DFT results

PBEsol run on tetragonal intermetallic La9Co2Bi9 (110) surface in I4/mmm finished: specific surface energy = 0.51 J/m^2